Simulation summary

* BaCuAs (#109), (110)-oriented surface, t_film = 6.2 Å: HSE CBM depth below vacuum 2.32 eV
* AgCoCl3, sheet: r2SCAN+rVV10 CBM depth below vacuum 5.11 eV